Calculated properties

Nb4CN3 in R-3m
functional: DFT (PBE)
computed band gap: 0.0 eV

Ga8Se7S in Pm
functional: HSE06@PBE
computed band gap: 1.8 eV